Simulation summary

crystal; method; coordination bond length Be-C, central atom to ligand [Å]; IAO partial charge of the central Be atom [e]; central-atom Be charge from Bader charge analysis [e]
gaseous BeMe2; PBE0-D3(BJ); 1.680; 1.40; 1.69